First-principles data

With r²SCAN+rVV10, we obtain for an O atom (in C9H24N3O3Zr; bonded to O and C; accepting 2 H bonds from O) of the adsorbed product of the step O-Zr(NEtMe)3* + O3 → O-Zr(NEtMe)2(NMeCHMe-OOOH)* (earlier: Zr(NEtMe)4 binds at O-H and loses NEtMe as HNEtMe) on SiO2(101) (α-cristobalite, single SiOH: 4.9 nm⁻²) (surface coverage 0.61 nm⁻²) (remark: the product may have lower forms) a bond length O-O of 1.43 Å, a bond length O-C of 1.59 Å, a shortest hydrogen-bond length from H to its acceptor (accepted from O) of 1.72 Å and a height above the adsorbate-free surface's top heavy atom of 1.5 Å.

Calculations on a surface O atom (bonded to O and 3 Hf; 3.6 Å below the adsorbate-free surface's top heavy atom; one of 2 alike) beside reacted XeF2 (split into Xe (with no bond to the surface) and 2 × F (on Hf)) on F-terminated amorphous HfO2 (6.7 F nm⁻²) (surface coverage 0.84 nm⁻²) with r²SCAN+rVV10 (remark: one small patch, and a learned potential made the glass; the surface is metastable, as it has a lower form; other products may be lower) yield a bond length O-O of 1.49 Å, a shortest bond length O-Hf of 2.16 Å and a longest bond length O-Hf of 2.75 Å.

Calculations on the Cl–O complex (Cl_{O}–O_{i}) in m-zirconium dioxide (charge state +1, 3-fold coordinated O site, C1 symmetry) with PBEsol at r²SCAN's lattice yield a bond length O-O (at the defect) of 1.477 Å.